Computed values

compound	space group	system	method	remark	result	observed
ZrGeSiO₆	P2	-	GGA-PBE	-	density ρ 2.856 g cm⁻³; ⟨d_NN⟩ 1.708 Å; unit cell dimension a 5.358 Å; unit-cell parameter b 6.167 Å; c 5.690 Å; interaxial angle β in the conventional cell 117.1 °	-
HfSnO₄	R3̄m	-	GGA-PBEsol	-	density ρ 9.272 g cm⁻³; ⟨d_NN⟩ 2.171 Å; unit cell dimension a 3.518 Å; c 18.11 Å; average distance from the Sn site to its 8 nearest neighbors 2.198 Å	-
willemite-II Si₃N₄	-	-3% [001] uniaxial strain	GGA-PBE	-	density ρ 3.445 g cm⁻³; ⟨d_NN⟩ 1.749 Å; distance from nitrogen to the closest atom in its first coordination shell 1.749 Å; maximum first-shell bond length around nitrogen 1.755 Å; mean transverse strain ε_trans 1.011 %	unstrained Si3N4 (hexagonal): density = 3.2 g/cm³ (293 K)
WTiSe₂Te₂	P3m1	-	PBE+D3(BJ)	-	density ρ 7.872 g cm⁻³; ⟨d_NN⟩ 2.609 Å; unit cell dimension a 3.453 Å; c 13.18 Å; average distance from the Ti site to its 6 nearest neighbors 2.648 Å	-
InBN2	P-6m2	-	rev-vdW-DF2	-	density ρ 4.955 g cm⁻³; ⟨d_NN⟩ 1.866 Å; unit cell dimension a 3.079 Å; c 18.81 Å; average distance from the In site to its 3 nearest neighbors 1.955 Å	-
VNbCN	P3m1	-	GGA-PBE	-	density ρ 6.962 g cm⁻³; ⟨d_NN⟩ 2.145 Å; unit cell dimension a 2.912 Å; c 5.517 Å; average distance from the V site to its 6 nearest neighbors 2.124 Å	-
Re3Mn3In2C2	P-4m2	-	GGA-PBEsol	not the ground state	density ρ 12.50 g cm⁻³; ⟨d_NN⟩ 2.155 Å; unit cell dimension a 4.030 Å; c 7.989 Å	-
3C-SiC	F4̄3m	+1.2% [110] uniaxial strain	r2SCAN meta-GGA	-	density ρ 3.197 g cm⁻³; ⟨d_NN⟩ 1.887 Å; distance from silicon to the closest atom in its first coordination shell 1.887 Å; maximum first-shell bond length around silicon 1.896 Å; mean transverse strain ε_trans -0.169 %	unstrained SiC (3C, F-43m): density = 3.22 g/cm³ (300 K)
YAgOTe	P3m1	-	GGA-PBE	-	density ρ 6.016 g cm⁻³; ⟨d_NN⟩ 2.408 Å; unit cell dimension a 4.072 Å; c 6.543 Å; Ag-site bond distance averaged over the first neighbor shell 2.301 Å	-
ordered ReSe₀.₅Te₁.₅	P3m1	-	rev-vdW-DF2	-	density ρ 9.446 g cm⁻³; ⟨d_NN⟩ 2.648 Å; unit cell dimension a 3.585 Å; c 13.18 Å; average distance from the Re site to its 6 nearest neighbors 2.662 Å	-
Au₂Cu₂InAg	I4mm	-	r2SCAN meta-GGA	-	density ρ 11.86 g cm⁻³; ⟨d_NN⟩ 2.680 Å; unit cell dimension a 3.967 Å; c 13.23 Å; average distance from the Ag site to its 9 nearest neighbors 2.821 Å	-
RuMo₂Al	Fm3̄m	-	GGA-PBEsol	-	density ρ 9.062 g cm⁻³; ⟨d_NN⟩ 2.670 Å; unit cell dimension a 6.167 Å; average distance from the Mo site to its 8 nearest neighbors 2.670 Å	-
GaBNAs	P3m1	-	GGA-PBEsol	-	density ρ 5.535 g cm⁻³; ⟨d_NN⟩ 1.800 Å; unit cell dimension a 3.272 Å; c 5.483 Å; average distance from the As site to its 3 nearest neighbors 2.057 Å	-
MoWS₂Se₂	P6̄m2	-	PBE+D3(BJ)	-	density ρ 7.493 g cm⁻³; ⟨d_NN⟩ 2.467 Å; unit cell dimension a 3.211 Å; c 12.46 Å; average distance from the W site to its 6 nearest neighbors 2.420 Å	-
WTiMo2S8	Pmm2	-	rev-vdW-DF2	-	density ρ 5.224 g cm⁻³; ⟨d_NN⟩ 2.409 Å; unit cell dimension a 3.194 Å; unit-cell parameter b 12.15 Å; c 5.569 Å; average distance from the S site to its 3 nearest neighbors 2.416 Å	-
PbTiCSn	Pmm2	-	PBE+D3(BJ)	-	density ρ 7.383 g cm⁻³; ⟨d_NN⟩ 2.271 Å; unit cell dimension a 3.480 Å; unit-cell parameter b 3.520 Å; c 7.083 Å; average distance from the Ti site to its 2 nearest neighbors 2.002 Å	-
TaGa	P4/mmm	-	GGA-PBEsol	-	density ρ 12.84 g cm⁻³; ⟨d_NN⟩ 2.818 Å; unit cell dimension a 2.818 Å; c 4.082 Å; average distance from the Ta site to its 12 nearest neighbors 2.841 Å	-
IrPtCu	P3m1	-	GGA-PBEsol	-	density ρ 18.29 g cm⁻³; ⟨d_NN⟩ 2.614 Å; unit cell dimension a 2.698 Å; c 6.494 Å; average distance from the Ir site to its 12 nearest neighbors 2.692 Å	-
LaVTe₄	P2/m	-	PBE+D3(BJ)	-	density ρ 6.345 g cm⁻³; ⟨d_NN⟩ 2.780 Å; unit cell dimension a 5.708 Å; unit-cell parameter b 4.147 Å; c 7.852 Å; interaxial angle β in the conventional cell 99.63 °	-
NbZr₃O₈	Pmm2	-	GGA-PBE	-	density ρ 6.015 g cm⁻³; ⟨d_NN⟩ 2.056 Å; unit cell dimension a 3.609 Å; unit-cell parameter b 7.214 Å; c 5.245 Å; average distance from the Nb site to its 4 nearest neighbors 2.029 Å	-
ordered AlSb₀.₂₅As₀.₇₅	P4̄3m	-0.75% (001) biaxial strain	GGA-PBEsol	-	density ρ 3.889 g cm⁻³; ⟨d_NN⟩ 2.493 Å; distance from arsenic to the closest atom in its first coordination shell 2.477 Å; maximum first-shell bond length around arsenic 2.478 Å; ε_⊥ (normal to the (001) plane) 0.751 %	-
L10 FePd	P4/mmm	-	GGA-PBEsol	-	density ρ 10.22 g cm⁻³; ⟨d_NN⟩ 2.645 Å; unit cell dimension a 2.665 Å; c 3.712 Å; smallest separation between any palladium atom and another atom 2.645 Å	a = 2.73, c = 3.73 Å (L1_0, small primitive tetragonal cell)
ordered Mg₀.₇₅Hg₀.₂₅	Pm3̄m	-	GGA-PBEsol	-	density ρ 5.499 g cm⁻³; ⟨d_NN⟩ 3.079 Å; unit cell dimension a 4.355 Å; average distance from the Hg site to its 12 nearest neighbors 3.079 Å	-
RuNi₃Si₈	P4/mmm	-	r2SCAN meta-GGA	-	density ρ 5.182 g cm⁻³; ⟨d_NN⟩ 2.336 Å; unit cell dimension a 3.841 Å; c 10.90 Å; average distance from the Ru site to its 8 nearest neighbors 2.413 Å	-
NbAl₂	I4/mmm	-	GGA-PBEsol	-	density ρ 5.032 g cm⁻³; ⟨d_NN⟩ 2.736 Å; unit cell dimension a 3.093 Å; c 10.13 Å; average distance from the Nb site to its 14 nearest neighbors 2.954 Å	-
rock-salt NbC	Fm3̄m	-	GGA-PBEsol	-	density ρ 7.915 g cm⁻³; ⟨d_NN⟩ 2.224 Å; unit cell dimension a 4.449 Å; average distance from the Nb site to its 6 nearest neighbors 2.224 Å	density = 7.8 g/cm³ (face-centred cubic), a = 4.47 Å (fcc, 298 K)
NbSn3S6Se2	Cm	-	GGA-PBEsol	-	density ρ 4.679 g cm⁻³; ⟨d_NN⟩ 2.515 Å; unit cell dimension a 12.64 Å; unit-cell parameter b 7.506 Å; c 7.293 Å; interaxial angle β in the conventional cell 124.9 °	-
Ru₂CoNi	P4/mmm	-	GGA-PBE	-	density ρ 10.60 g cm⁻³; ⟨d_NN⟩ 2.533 Å; unit cell dimension a 3.020 Å; average distance from the Ru site to its 14 nearest neighbors 2.706 Å	-
ordered Hf₀.₅Zr₀.₅O₂	P2₁	-	GGA-PBEsol	-	density ρ 8.307 g cm⁻³; ⟨d_NN⟩ 2.064 Å; unit cell dimension a 5.035 Å; unit-cell parameter b 5.056 Å; c 5.241 Å; interaxial angle β in the conventional cell 90.02 °	-
beta-CuPd	-	-2% (001) biaxial strain	GGA-PBEsol	-	density ρ 10.90 g cm⁻³; ⟨d_NN⟩ 2.564 Å; distance from palladium to the closest atom in its first coordination shell 2.564 Å; maximum first-shell bond length around palladium 2.564 Å; ε_⊥ (normal to the (001) plane) 3.659 %	-
CaSrSn₂O₆	P4/mmm	-	r2SCAN meta-GGA	-	density ρ 5.784 g cm⁻³; ⟨d_NN⟩ 2.185 Å; unit cell dimension a 4.045 Å; c 8.089 Å; average distance from the Sr site to its 12 nearest neighbors 2.876 Å	-
NaInO₂	R3̄m	-	GGA-PBEsol	-	density ρ 5.660 g cm⁻³; ⟨d_NN⟩ 2.267 Å; unit cell dimension a 3.245 Å; c 16.39 Å; average distance from the In site to its 6 nearest neighbors 2.210 Å	a = 3.235, c = 16.35 Å (CsCl2I type)